Computed values

Within r2SCAN molecular dynamics, one impact of a neutral 25 eV Ar atom on α-cristobalite SiO$_{2}$(101) slab bearing 4.9 chlorine atoms per square nanometer (incident along the surface normal, aim point 0.1 Å from the topmost Si, trajectory 0.79 Å from Cl (1.9 Å above the top) and 0.10 Å from a top Si, T = 0 K, at peak force on the projectile) (remark: one trajectory, not a mean) is found to have a force on the incident particle of 29.2 eV/Å, a nearest-neighbour projectile–Cl separation d$_{NN}$ of 1.73 Å, a projectile depth coordinate measured from the host's highest atom (positive into the solid) of -3.12 Å and a projectile's kinetic energy of 9.90 eV.